DFT results

1. clean (001)-oriented monoclinic HfO2 surface, surface O atom (bonded to 2 Hf, and to B of the adsorbate; 0.2 Å above the adsorbate-free surface's top heavy atom) beside reacted B2H6 (split into BH2 (on Hf and O) and BH4 (on Hf)), areal coverage of 0.95 per square nanometer: r2SCAN+rVV10 (remark: the surface is metastable, as it has a lower form; other products may be lower) min. O-Hf bond distance 2.14 Å, O-Hf bond length (max) 2.21 Å, O–B bond length to the adsorbate 1.35 Å